Calculated properties

* cubic AlTi3B (space group Pm-3m): rVV10 density of states within about 0.2 eV of the Fermi level 0.615 states/eV per atom
* TaVN2 (space group P-6m2), P-6m2 order with 100% unlike pairs: PET-MAD-S 1.6 (machine-learned potential) energy relative to the P3m1 order 3.972 meV/atom
* trigonal HfSi3O8 (space group P3m1), on the lattice of GeSi3O8: r²SCAN mean distance to the nearest neighbour 1.582 Å, mean distance from the Hf site to its 4 nearest neighbours 1.838 Å
* W2MoS6, sheet: GGA-PBEsol electron affinity 3.97 eV
* trigonal AlIn2P3 (space group P3m1): r²SCAN elastic constant C33 145.7 GPa, elastic constant C44 34.24 GPa, Poisson's ratio (Hill average) 0.276, Vickers hardness (empirical estimate) 5.913 GPa, longitudinal speed of sound in a polycrystal 5.587 km/s, transverse speed of sound in a polycrystal 3.110 km/s
* hexagonal ZrHfN2 (space group P-6m2), +0.8% biaxial strain in the (0001) plane: TPSS (remark: doubtful) mean Fermi velocity 4.846 10⁵ m/s
* monoclinic Ag3PO4 (space group C2/c), +1% biaxial strain in the (010) plane: GGA-PBE lattice constant a 10.37 Å, lattice constant b 4.933 Å, lattice constant c 10.18 Å, density 5.969 g/cm³, mean distance to the nearest neighbour 1.830 Å, shortest distance from P to its first shell of neighbours 1.565 Å [experiment: unstrained Ag3PO4 (cubic, P-43n): density = 6.37 g/cm³ (298 K)]
* Na3PSe3 (space group P213): LDA volume 23.1 Å³/atom
* RbS2VO7 (space group P1): r²SCAN magnetic moment 0.18 μB/atom
* tetragonal Pt4NiCo2Ir (space group P4/mmm): GGA-PBEsol volume 13.5 Å³/atom
* InBAs2 (space group P-4m2), +4.5% biaxial strain in the (001) plane, other dimensions held: PET-OMAD-S (machine-learned potential) energy relative to the unstrained cell 37.11 meV/atom, mean in-plane stress, positive in tension 6.173 GPa
* Th2N2BrCl (space group P21/m), +3% biaxial strain in the (001) plane, other dimensions held: r²SCAN mean distance to the nearest neighbour 2.662 Å, shortest distance from Br to its first shell of neighbours 3.366 Å, longest distance from Br to its first shell of neighbours 4.218 Å
* PbSb2O6-type CaSb2O6 (space group P-31m), +2.4% biaxial strain in the (10-10) plane: GGA-PBEsol electron effective mass 0.39 m_e
* hexagonal ZrN (space group P6_3/mmc), +1.6% biaxial strain in the (0001) plane, other dimensions held: GGA-PBEsol lowest optical phonon at the zone centre (negative if imaginary) 167.8 cm⁻¹
* rhombohedral Zn4MgS4Se (space group R3m), +1.5% biaxial strain in the (10-10) plane: GGA-PBEsol lattice constant c 48.25 Å, density 3.928 g/cm³, mean distance to the nearest neighbour 2.357 Å, shortest distance from Se to its first shell of neighbours 2.414 Å, longest distance from Se to its first shell of neighbours 2.459 Å, strain normal to the (10-10) plane -1.270 %
* RuCo3 (space group R-3m), -1% biaxial strain in the (0001) plane: GGA-PBEsol density of states within about 0.2 eV of the Fermi level 1.343 states/eV per atom, mean Fermi velocity 3.074 10⁵ m/s, spin polarisation near the Fermi level -33.75 %, largest spin moment on one atom 1.606 μB, energy relative to the unstrained cell 4.242 meV/atom, mean in-plane stress, positive in tension -6.096 GPa